[r2SCAN+U] MnP₄O₁₁ (#14): ΔE_f = -2.35 eV atom⁻¹
[r2SCAN+rVV10] Sr2Bi2S5 (P-3m1), (0001) surface: ionisation energy = 6.91 eV